DFT results

At the r²SCAN level, Ca4 O8 Si1 Ti1 (No. 65) (remark: doubtful: the cell and its end members may not have kept one structure) shows an energy of mixing from Ca2SiO4 and Ca2TiO4 in the I4/mmm structure of -21.51 meV/atom.